Computed values

Formula  Symmetry  Case  Method  Remark  Result
single adatom of Mo on Ta(110) with one quarter of its top-layer sites taken by Mn  -  -  transition-state theory on RPBE with PBEsol's prefactor  not checked against measurements; a lower route may have been missed; the clean slab's structure differs between functionals; the added element's arrangement is assumed; the prefactor is assumed, and may be tenfold off  rate per path of exchange with a surface atom (25 °C) 10 s⁻¹; rate per path of exchange with a surface atom (100 °C) 2200 s⁻¹; rate per path of exchange with a surface atom (250 °C) 990000 s⁻¹; rate per path of exchange with a surface atom (400 °C) 2.9e+07 s⁻¹
hexagonal La2O3  -  Ti-on-La substitution (Ti_La), charge 0, spin 1/2, about Cs symmetry, nucleus: Ti with 4 O at 1.91 to 2.03 Å, part of the defect and with the most spin  PBEsol on HSE06 geometries  not checked against measurements  quadrupole coupling eQVzz/h of ⁴⁷Ti -29.7 MHz
SiH2SiH2 on Si-terminated Mo3Si(110) with 4.4 Cl atoms per nm² preadsorbed  -  cell cross-section 1.35 nm^2  rev-vdW-DF2  -  shortest bond from adsorbate Si to surface Mo 2.48 Å; shortest bond from adsorbate Si to surface Si 2.52 Å; shortest bond from adsorbate H to surface Mo 1.77 Å; longest Si-H bond length within the adsorbate 1.84 Å; Si-Si bond length within the adsorbate 2.52 Å
2H-WS2  P63/mmc  N on S's site next to a vacancy of W, 2H polytype, at the measured lattice, charge 0, Cs symmetry, local vibrational mode: the highest of 2  PBEsol  -  harmonic wavenumber 673 cm-1
GaAs  F-43m  Ni on Ga's site at the Ga core of the Lomer edge dislocation, Burgers vector 1/2⟨110⟩, line along ⟨110⟩, glide plane (001), core structure: 5/7 ring, one defect per 16.0 Å of line  r2SCAN  not checked against measurements; includes the potential of a charged line, which depends on the cell; the crystal between the cell's cores is strongly sheared  transition level above the bulk valence band (+1/0, at the core) 0.32 eV; transition level above the bulk valence band (0/-1, at the core) 0.32 eV
HfSiO4  I41/amd  Al on Si's site next to Y on Hf's site, charge -1, spin 1/2, about Cs symmetry, nucleus: Si with 4 O at 1.62 to 1.63 Å, 3.49 Å from the atom with the most spin, mean of 2 alike  DD-PBE0 on HSE06 geometries  the isotropic part lacks core polarization  isotropic ²⁹Si hyperfine coupling a 1.25 MHz; axial ²⁹Si hyperfine coupling b (A∥ = a + 2b) -0.34 MHz
RuCp2 adsorbed on 4H-SiC(000-1), with one H on each top C atom  -  associative (non-dissociative) adsorption at 1.02 nm⁻²  HSE06-D3//r2SCAN+rVV10  not checked against measurements  adsorption energy (negative if bound) -0.62 eV
AlN  -  interstitial O (O_i), total spin moment of 1 μB in the -1 charge state and 0 μB in the -2 charge state, with a metastable structure in the -2 charge state  DD-r2SCAN  one charge is never the lowest (negative U)  transition level above valence band (-1/-2) 3.59 eV; transition level below conduction band (-1/-2) 3.06 eV